Calculated properties

With RPBE//r2SCAN+rVV10, we obtain for the reaction O-SiMe2(OMe)* + O3 → O-SiMe(OMe)(OOOMe)* (oxidant's insertion; following O-H* + SiMe2(OMe)2 → O-SiMe2(OMe)* + MeOH; the grafted Si is bonded to one O of the surface) on α-cristobalite SiO2(101) with 4.9 Q3 silanols (single Si-OH) per nm² (1.63 nm² surface cell) (remark: not checked against measurements; a lower path may exist; one determinant describes ozone poorly) an activation barrier from the adsorbed state of 1.14 eV, an apparent activation energy (TS relative to the separated reactants) of 1.23 eV, a reverse reaction barrier of 3.34 eV and an overall reaction barrier, maximum energy rise from any state to a subsequent state of 1.23 eV.